DFT results

amorphous SiO₂ with 4.1×10¹⁴ OH/cm², reaction O-[C4H12NSi]* + Ru(EtCp)(NC4H4) → O-Ru(NC4H4)* + [C4H12NSi]EtCp (Ru(EtCp)(NC4H4) = (ethylcyclopentadienyl)(pyrrolyl)ruthenium) at a full inhibitor layer of bis(dimethylamino)dimethylsilane (bound by SiMe2(NMe2)2 + H* → SiC4H12N* + C2H7N; 2.1 per nm²), 1.45 nm² surface unit cell, gas-phase pressure of 10 Pa; transition-state theory on optB88-vdW//r2SCAN+rVV10 (remark: not checked against measurements; a higher saddle may lie on the way; from a constrained structure, not a true saddle; one patch of a glass that a learned potential made; the slab has a lower form; with estimated vibrations); common logarithm of the forward reaction rate coefficient (per second, from the adsorbed state) at 250 °C -22.9
a-Si₃N₄ surface bearing 4.3 NH₂ groups and 4.3 NH groups per nm², reaction ZrCp(NMe2)3 → ZrC11H23N3* (in which the surface's N-Si bond parts; ZrCp(NMe2)3 = (cyclopentadienyl)tris(dimethylamido)zirconium), 1.16 nm² surface unit cell, gas-phase pressure of 10 Pa; transition-state theory on HSE06-D3(BJ)//r2SCAN+rVV10 (remark: r2SCAN+rVV10 missed its lab check on sticking probabilities; its edge-sharing tetrahedra may be unusually reactive; one patch of a glass that a learned potential made; the slab has a lower form; with estimated vibrations); common logarithm of the forward reaction rate coefficient (per second, from the adsorbed state) at 250 °C -4.7
amorphous Al2O3 with 7.2 OH per nm², reaction O-[C3H9Si]* + Mo(MeCp)(CO)2(NO) → O-Mo(CO)2(NO)* + [C3H9Si]MeCp (Mo(MeCp)(CO)2(NO) = dicarbonyl(methylcyclopentadienyl)(nitrosyl)molybdenum) at a full inhibitor layer of (dimethylamino)trimethylsilane (bound by SiMe3(NMe2) + H* → SiC3H9* + C2H7N; 2.7 per nm²), 1.11 nm² cell, gas at 10 Pa; transition-state theory on ωB97M-V//r2SCAN+rVV10 (remark: not checked against measurements; one patch of a glass that a learned potential made; the slab has a lower form; with estimated vibrations); common logarithm of the forward reaction rate coefficient (per second, from the adsorbed state) at 250 °C -20.6
amorphous HfO₂ with 6.7×10¹⁴ OH/cm², reaction [C11H19O2]* + HfCp(NMe2)3 → NMe2* + [C11H19O2]Hf(C5H5)(NMe2)2* (HfCp(NMe2)3 = (cyclopentadienyl)tris(dimethylamido)hafnium) at a full inhibitor layer of 2,2,6,6-tetramethyl-3,5-heptanedione (enol) (bound by Hthd + OH* → C11H19O2* + H2O; 1.7 per nm²), less one molecule per cell,, 1.19 nm² surface unit cell, gas-phase pressure of 10 Pa; transition-state theory on optB88-vdW//r2SCAN+rVV10 (remark: not checked against measurements; from a constrained structure, not a true saddle; one patch of a glass that a learned potential made; with estimated vibrations); common logarithm of the forward reaction rate coefficient (per second, from the adsorbed state) at 250 °C -14.9